Calculated properties

- (101) face of alpha-cristobalite SiO2 carrying 4.9 hydroxyls per square nanometre as single silanols, Cl atom (bonded to Ga; accepting 2 H bonds from O) of intact adsorbed GaMe2Cl, adsorption density 0.61 nm⁻²: r²SCAN+rVV10 bond length Cl-Ga 2.28 Å, shortest hydrogen-bond length from H to its acceptor (accepted from O) 2.21 Å, height above the adsorbate-free surface's top heavy atom 1.6 Å